Computed values

Within r²SCAN, an O atom (bonded to 3 In; 3.09 Å from the defect) at interstitial H (charge -1; as a hydroxyl; nearest metals In at 2.5 Å, In at 2.5 Å, In at 2.6 Å, In at 2.9 Å and In at 2.9 Å) in amorphous ternary oxide containing indium and zinc in a mole ratio of 5 to 1 (remark: such values missed their lab check; a learned potential made the glass; the structure isn't a minimum in HSE06; it may ionize in a larger cell; metals trap two of the electrons, and in HSE06 such forms are almost never as stable as charge +1; includes a lasting rearrangement of the glass) is found to have a quadrupole coupling C_Q of ¹⁷O of 5.41 MHz and a field-gradient asymmetry η of 0.48.

An O atom (neighbours Ga at 1.83 Å (which has 4 O), Ga at 1.93 Å (5 O), Ga at 1.97 Å (4 O); 3.03 Å from the defect) at an O vacancy (charge 0; the missing O was bonded to 3 Ga; nearest metals Ga at 1.4 Å, Ga at 1.7 Å, Ga at 2.3 Å, Ga at 3.3 Å and Ga at 3.4 Å) in Ga₂O₃ in the amorphous state was studied in r²SCAN (remark: such values missed their lab check; a learned potential made the glass; includes a lasting rearrangement of the glass), where its quadrupole coupling C_Q of ¹⁷O equals 5.62 MHz and its field-gradient asymmetry η equals 0.32.

An O atom (bonded to 4 In; 3.56 Å from the defect) at an O vacancy (charge +2; the missing O was bonded to 4 In; nearest metals In at 2.3 Å, In at 2.3 Å, In at 2.5 Å, In at 2.7 Å and Ga at 3.8 Å) in amorphous ternary oxide containing indium and gallium in a mole ratio of 2 to 1 was studied in HSE06 on r2SCAN geometries (remark: such values missed their lab check; a learned potential made the glass), where its quadrupole coupling C_Q of ¹⁷O equals 2.94 MHz.

An O atom (bonded to 3 Ga; 2.44 Å from the defect) at an O vacancy with one H 2.2 Å away (charge -1; as H on metal; the missing O was bonded to 3 Ga; the metals nearest to the vacant site are Ga at 1.5 Å, Ga at 1.6 Å, Ga at 2.2 Å, In at 3.2 Å and Ga at 3.4 Å) in amorphous ternary oxide containing indium and gallium in a mole ratio of 1 to 5 was studied in LAK on r2SCAN geometries (remark: such values missed their lab check; a learned potential made the glass; metals trap two of the electrons, and in HSE06 such forms are almost never as stable as charge +1), where its quadrupole coupling C_Q of ¹⁷O equals 6.49 MHz.

Within r²SCAN, an O atom (bonded to 2 Ga and 1 Zn at 1.86 to 1.92 Å) in amorphous ternary oxide containing gallium and zinc in a mole ratio of 1 to 5 (pristine, quenched model 7) (remark: such values missed their lab check; a learned potential made the glass) is found to have a quadrupole coupling C_Q of ¹⁷O of 6.15 MHz and a field-gradient asymmetry η of 0.58.

An O atom (bonded to 2 In and 2 Zn; to 1 In and 2 Zn without the defect; 3.02 Å from the defect) at interstitial H (charge -1; as a hydroxyl; nearest metals In at 2.2 Å, In at 2.5 Å, Zn at 2.5 Å, In at 2.9 Å and Zn at 3.2 Å) in amorphous ternary oxide containing indium and zinc in a mole ratio of 2 to 1 was studied in LAK on r2SCAN geometries (remark: such values missed their lab check; a learned potential made the glass; it may ionize in a larger cell; metals trap two of the electrons, and in HSE06 such forms are almost never as stable as charge +1), where its quadrupole coupling C_Q of ¹⁷O equals -3.14 MHz.

An O atom (bonded to 1 In, 1 Ga and 2 Zn; 3.81 Å from the defect) at an O vacancy holding two H (charge +2; as one H on metal and a hydroxyl; the missing O was bonded to 2 Ga and 2 Zn; nearest metals Zn at 1.5 Å, Ga at 1.9 Å, Zn at 2.2 Å, Ga at 2.3 Å and Ga at 3.3 Å) in amorphous InGaZnO_x (In/Ga/Zn molar ratio 1/3/2) was studied in r²SCAN (remark: such values missed their lab check; a learned potential made the glass), where its quadrupole coupling C_Q of ¹⁷O equals 2.74 MHz and its field-gradient asymmetry η equals 0.73.

Within HSE06 on r2SCAN geometries, an O atom (bonded to 4 In; 3.47 Å from the defect) at two interstitial H from a split H2 (charge 0; as one H on metal and a hydroxyl; the metals nearest to either H are In at 1.7 Å, In at 2.7 Å, In at 2.8 Å, In at 2.9 Å and In at 3.2 Å) in In₂O₃ in the amorphous state (remark: such values missed their lab check; a learned potential made the glass; includes a lasting rearrangement of the glass) is found to have a quadrupole coupling C_Q of ¹⁷O of -2.02 MHz.

An O atom (bonded to 1 Ga and 3 Zn; 2.60 Å from the defect) at an O vacancy with one H 2.9 Å away (charge -1; as H on metal; the missing O was bonded to 1 In, 1 Ga and 2 Zn; the metals nearest to the vacant site are Ga at 1.7 Å, In at 1.9 Å, Zn at 2.2 Å, Zn at 2.3 Å and In at 3.6 Å) in amorphous InGaZnO_x (In/Ga/Zn molar ratio 3/2/1) was studied in LAK on r2SCAN geometries (remark: such values missed their lab check; a learned potential made the glass; it may ionize in a larger cell; metals trap two of the electrons, and in HSE06 such forms are almost never as stable as charge +1; the sign means little, as η is near 1), where its quadrupole coupling C_Q of ¹⁷O equals -2.36 MHz.

An O atom (bonded to 2 In and 2 Zn; to 1 In and 2 Zn without the defect; 2.60 Å from the defect) at an O vacancy holding two H (charge 0; as two H on metals; the missing O was bonded to 2 In and 2 Zn; nearest metals In at 2.1 Å, Zn at 2.2 Å, Zn at 2.4 Å, In at 2.8 Å and Zn at 3.0 Å) in amorphous ternary oxide containing indium and zinc in a mole ratio of 1 to 2 was studied in LAK on r2SCAN geometries (remark: such values missed their lab check; a learned potential made the glass; includes a lasting rearrangement of the glass), where its quadrupole coupling C_Q of ¹⁷O equals 2.56 MHz.

An O atom (bonded to 3 In and 1 Zn at 1.89 to 2.37 Å) in amorphous InGaZnO_x (In/Ga/Zn molar ratio 10/1/1) (pristine, quenched model 7) was studied in HSE06 on r2SCAN geometries (remark: such values missed their lab check; a learned potential made the glass), where its quadrupole coupling C_Q of ¹⁷O equals 2.60 MHz.

Within HSE06 on r2SCAN geometries, an O atom (bonded to 1 In and 2 Ga at 1.85 to 2.27 Å) in amorphous In-Ga-Zn oxide (In:Ga:Zn = 2:3:1) (defect-free, quenched sample 3) (remark: such values missed their lab check; a learned potential made the glass) is found to have a quadrupole coupling C_Q of ¹⁷O of 5.66 MHz.

Within r²SCAN, an O atom (bonded to 3 In and 1 Ga; 3.63 Å from the defect) at interstitial H (charge -1; as a hydroxyl; nearest metals Ga at 2.4 Å, Ga at 2.6 Å, In at 2.6 Å, Ga at 2.7 Å and In at 3.0 Å) in amorphous ternary oxide containing indium and gallium in a mole ratio of 1 to 2 (remark: such values missed their lab check; a learned potential made the glass; metals trap two of the electrons, and in HSE06 such forms are almost never as stable as charge +1) is found to have a quadrupole coupling C_Q of ¹⁷O of -2.60 MHz and a field-gradient asymmetry η of 0.50.

An O atom (bonded to 4 Zn; 2.83 Å from the defect) at an O vacancy holding one H (charge -1; as H on metal; the missing O was bonded to 1 Ga and 3 Zn; nearest metals Zn at 1.3 Å, Ga at 1.7 Å, Zn at 2.0 Å, Zn at 2.1 Å and Zn at 3.2 Å) in amorphous ternary oxide containing gallium and zinc in a mole ratio of 1 to 2 was studied in LAK on r2SCAN geometries (remark: such values missed their lab check; a learned potential made the glass; it may ionize in a larger cell; metals trap two of the electrons, and in HSE06 such forms are almost never as stable as charge +1), where its quadrupole coupling C_Q of ¹⁷O equals 3.02 MHz.

An O atom (bonded to 2 Ga and 1 Zn; 2.49 Å from the defect) at interstitial H (charge -1; as H on metal; nearest metals Ga at 1.6 Å, Zn at 2.1 Å, Zn at 2.8 Å, Ga at 2.9 Å and Zn at 3.5 Å) in amorphous Ga-Zn oxide (Ga:Zn = 2:1) was studied in HSE06 on r2SCAN geometries (remark: such values missed their lab check; a learned potential made the glass; usually not the lowest form at this charge; includes a lasting rearrangement of the glass), where its quadrupole coupling C_Q of ¹⁷O equals 5.25 MHz.

An O atom (bonded to 2 In and 1 Ga at 1.85 to 2.11 Å) in amorphous InGaZnO_x (In/Ga/Zn molar ratio 1/2/1) (pristine, quenched model 6) was studied in r²SCAN (remark: such values missed their lab check; a learned potential made the glass), where its quadrupole coupling C_Q of ¹⁷O equals 3.65 MHz and its field-gradient asymmetry η equals 0.20.

Within HSE06 on r2SCAN geometries, an O atom (bonded to 1 Ga and 2 Zn; 2.60 Å from the defect) at interstitial H (charge -1; as H on metal; nearest metals Zn at 1.7 Å, Ga at 1.8 Å, Zn at 2.6 Å, Ga at 2.7 Å and Zn at 2.7 Å) in amorphous ternary oxide containing gallium and zinc in a mole ratio of 1 to 1 (remark: such values missed their lab check; a learned potential made the glass; usually not the lowest form at this charge; the sign means little, as η is near 1) is found to have a quadrupole coupling C_Q of ¹⁷O of -3.59 MHz.

Within r²SCAN, an O atom (bonded to 1 In and 3 Zn; 3.21 Å from the defect) at an O vacancy (charge +2; the missing O was bonded to 2 In and 2 Zn; nearest metals Zn at 2.0 Å, In at 2.4 Å, Zn at 2.6 Å, In at 2.9 Å and Zn at 3.3 Å) in amorphous ternary oxide containing indium and zinc in a mole ratio of 1 to 5 (remark: such values missed their lab check; a learned potential made the glass) is found to have a quadrupole coupling C_Q of ¹⁷O of 2.19 MHz and a field-gradient asymmetry η of 0.84.

Within HSE06 on r2SCAN geometries, an O atom (bonded to 3 In and 1 Zn at 2.04 to 2.26 Å) in amorphous InGaZnO_x (In/Ga/Zn molar ratio 2/1/3) (pristine, quenched model 7) (remark: such values missed their lab check; a learned potential made the glass) is found to have a quadrupole coupling C_Q of ¹⁷O of 3.75 MHz.

An O atom (bonded to 4 Zn; 3.16 Å from the defect) at interstitial H (charge -1; as H on metal; nearest metals In at 1.8 Å, In at 2.7 Å, Zn at 2.9 Å, In at 2.9 Å and Zn at 3.5 Å) in amorphous ternary oxide containing indium and zinc in a mole ratio of 1 to 1 was studied in LAK on r2SCAN geometries (remark: such values missed their lab check; a learned potential made the glass; the structure isn't a minimum in HSE06; usually not the lowest form at this charge; the sign means little, as η is near 1), where its quadrupole coupling C_Q of ¹⁷O equals 2.15 MHz.

An O atom (bonded to 2 In and 1 Zn; 2.96 Å from the defect) at an O vacancy with one H 2.5 Å away (charge -1; as H on metal; the missing O was bonded to 4 In; the metals nearest to the vacant site are In at 1.9 Å, In at 2.0 Å, In at 2.5 Å, In at 2.7 Å and Ga at 3.6 Å) in low-density amorphous structure of InGaZnO₄ at 5.53 grams per cubic centimetre was studied in r²SCAN (remark: such values missed their lab check; a learned potential made the glass; metals trap two of the electrons, and in HSE06 such forms are almost never as stable as charge +1; includes a lasting rearrangement of the glass), where its quadrupole coupling C_Q of ¹⁷O equals 5.08 MHz and its field-gradient asymmetry η equals 0.48.

An O atom (bonded to 3 Ga at 1.86 to 1.90 Å) in amorphous InGaZnO_x (In/Ga/Zn molar ratio 1/4/1) (pristine, quenched model 8) was studied in r²SCAN (remark: such values missed their lab check; a learned potential made the glass), where its quadrupole coupling C_Q of ¹⁷O equals 4.82 MHz and its field-gradient asymmetry η equals 0.39.

An O atom (bonded to 1 Ga and 3 Zn; to 1 Ga and 2 Zn without the defect; 3.43 Å from the defect) at interstitial H (charge -1; as a hydroxyl; nearest metals In at 2.7 Å, Zn at 2.7 Å, Ga at 2.8 Å, Zn at 2.8 Å and Zn at 3.3 Å) in amorphous In-Ga-Zn oxide (In:Ga:Zn = 5:1:6) was studied in LAK on r2SCAN geometries (remark: such values missed their lab check; a learned potential made the glass; it may ionize in a larger cell; metals trap two of the electrons, and in HSE06 such forms are almost never as stable as charge +1; the sign means little, as η is near 1), where its quadrupole coupling C_Q of ¹⁷O equals -2.98 MHz.

An O atom (bonded to 2 In and 1 Ga at 1.84 to 2.14 Å) in amorphous In-Ga-Zn oxide (In:Ga:Zn = 4:1:1) (defect-free, quenched sample 7) was studied in r²SCAN (remark: such values missed their lab check; a learned potential made the glass), where its quadrupole coupling C_Q of ¹⁷O equals 5.30 MHz and its field-gradient asymmetry η equals 0.40.